First-principles data

formula	space group	case	functional	V/N [Å3/atom]
orthorhombic Rh2Cu3Ni3	Pmmm, orthorhombic	1 + 1 superlattice	DFT (PBEsol)	11.6